crystal; system; method; remark; Eth (thermochemical, 0 K) [eV]
gas-phase dissociative ionization e⁻ + GaCpCl2 → GaCl2 + Cp⁺ + 2 e⁻; -; B2GP-PLYP-D3(BJ)//ωB97X-D3(BJ); not checked against measurements; 10.93
gas-phase dissociative electron attachment e⁻ + ReO2(OMe) → ReO(OMe)⁻ + O; -; ωB97M-V//ωB97X-D3(BJ); not checked against measurements; 5.13
gas-phase dissociative electron attachment e⁻ + Ti(SiH3)(OMe)3 → Ti(OMe)3⁻ + SiH3; -; B2GP-PLYP-D3(BJ)//ωB97X-D3(BJ); not checked against measurements; 2.22
the gas-phase dissociative electron attachment e⁻ + S(OMe)2 → S(OMe) + OCH3⁻; -; PBE0-D3(BJ)//ωB97X-D3(BJ); not checked against measurements; 1.19
dissociative ionization of gaseous VOF3 into VOF2 + F⁺ + 2 e⁻ by electron impact; -; PBE0-D3(BJ)//ωB97X-D3(BJ); not checked against measurements; 22.25
gas-phase ion-pair formation e⁻ + MoCp(NH2) → MoCp⁺ + NH2⁻ + e⁻; -; CCSD(T)//ωB97X-D3(BJ); not checked against measurements; 9.43
electron-impact fragmentation of AsFBr gas into the cation AsBr⁺ and the atomic anion F⁻; -; CCSD(T)//ωB97X-D3(BJ); not checked against measurements; 9.68
gas-phase dissociative ionization e⁻ + GaMe2(iPr) → GaMe(iPr)⁺ + CH3 + 2 e⁻; -; r²SCAN-D4//ωB97X-D3(BJ); not checked against measurements; 8.80
gas-phase dissociative electron attachment e⁻ + StBu → (CH3)2CS + CH3⁻; parent molecule: tert-butanethiyl radical; ωB97M-V//ωB97X-D3(BJ); not checked against measurements; 1.30
Cl-atom loss on electron ionization of gaseous AlCl3(PH3) (products: AlCl2(PH3)⁺ + Cl + 2 e⁻); -; ωB97M-V//ωB97X-D3(BJ); not checked against measurements; 11.47
the gas-phase dissociative ionization e⁻ + ZrCl3(StBu) → ZrCl2(StBu) + Cl⁺ + 2 e⁻; -; B2GP-PLYP-D3(BJ)//ωB97X-D3(BJ); not checked against measurements; 17.99
the gas-phase ion-pair formation e⁻ + Mo(CO)5(PMe3) → Mo(CO)5⁻ + PMe3⁺ + e⁻; -; PBE0-D3(BJ)//ωB97X-D3(BJ); not checked against measurements; 7.64
gas-phase dissociative ionization e⁻ + Si(nBu)F3 → SiF3 + nBu⁺ (rearranged) + 2 e⁻; -; B2GP-PLYP-D3(BJ)//ωB97X-D3(BJ); not checked against measurements; 11.19
gas-phase dissociative ionization e⁻ + SiMe3(NHtBu) → SiMe3 + NHtBu⁺ (rearranged) + 2 e⁻; -; ωB97M-V//ωB97X-D3(BJ); not checked against measurements; 9.36
the gas-phase dissociative electron attachment e⁻ + SiCl3I → SiCl3⁻ + I; -; B2GP-PLYP-D3(BJ)//ωB97X-D3(BJ); not checked against measurements; 0.23
the gas-phase ion-pair formation e⁻ + Zn(GeH3)Cl → Zn(GeH3)⁺ + Cl⁻ + e⁻; -; ωB97M-V//ωB97X-D3(BJ); not checked against measurements; 7.78
gas-phase dissociative electron attachment e⁻ + Mg(NMe2) → Mg + NMe2⁻; -; ωB97M-V//ωB97X-D3(BJ); not checked against measurements; 0.56
the gas-phase dissociative electron attachment e⁻ + ZrF3(NH2) → ZrF3 + NH2⁻; -; CCSD(T)//ωB97X-D3(BJ); not checked against measurements; 3.65
gas-phase DEA pathway of Hf(NCO)3 with Hf(NCO)2⁻ as the ionic fragment and NCO as the neutral fragment; -; ωB97M-V//ωB97X-D3(BJ); not checked against measurements; 3.95
the gas-phase dissociative ionization e⁻ + Si(nBu)F2 → Si(nBu)F + F⁺ + 2 e⁻; -; r²SCAN-D4//ωB97X-D3(BJ); not checked against measurements; 23.00
the gas-phase dissociative electron attachment e⁻ + GeCl3(OCH2CF3) → GeCl3 + OCH2CF3⁻; -; B2GP-PLYP-D3(BJ)//ωB97X-D3(BJ); not checked against measurements; 1.24
gas-phase dissociative ionization e⁻ + GaMeF2 → GaF2⁺ + CH3 + 2 e⁻; -; r²SCAN-D4//ωB97X-D3(BJ); not checked against measurements; 12.45
dissociative ionization of gaseous MnI2 into MnI + I⁺ + 2 e⁻ by electron impact; -; ωB97M-V//ωB97X-D3(BJ); "not checked against measurements; includes a large, rough spin-orbit shift"; 13.59
gas-phase ion-pair formation e⁻ + Ir(EtCp) → Ir⁻ + EtCp⁺ + e⁻; -; ωB97M-V//ωB97X-D3(BJ); "not checked against measurements; a ground state's spin is unsure"; 9.43
gas-phase dissociative electron attachment e⁻ + SeH(tBu) → Se(tBu) + H⁻; -; ωB97M-V//ωB97X-D3(BJ); not checked against measurements; 2.43
dissociative electron attachment to gas-phase WOCl3 yielding O⁻ and WCl3; -; r²SCAN-D4//ωB97X-D3(BJ); not checked against measurements; 5.75
gas-phase dissociative electron attachment e⁻ + Hthd → thd⁻ + H; parent molecule: 2,2,6,6-tetramethyl-3,5-heptanedione (enol), thd: the neutral radical of the 2,2,6,6-tetramethyl-3,5-heptanedionato ligand; ωB97M-V//ωB97X-D3(BJ); not checked against measurements; 1.35
gas-phase ion-pair formation e⁻ + Y(tBu)Cl2 → YCl2⁻ + tBu⁺ + e⁻; -; ωB97M-V//ωB97X-D3(BJ); not checked against measurements; 7.57
the gas-phase dissociative ionization e⁻ + AlMe(OSiMe3) → AlMe + OSiMe3⁺ (rearranged) + 2 e⁻; -; CCSD(T)//ωB97X-D3(BJ); not checked against measurements; 10.27
the gas-phase dissociative ionization e⁻ + MoClBr → MoCl + Br⁺ + 2 e⁻; -; CCSD(T)//ωB97X-D3(BJ); not checked against measurements; 14.99
appearance of Lu⁺ from gas-phase LuH under electron impact (co-products: H + 2 e⁻); -; PBE0-D3(BJ)//ωB97X-D3(BJ); not checked against measurements; 8.50
fragmentation of gaseous Co(CO)2(NO) into Co(CO)2 and NO⁻ upon electron capture; -; r²SCAN-D4//ωB97X-D3(BJ); "not checked against measurements; the double hybrid and the other functionals disagree"; 2.14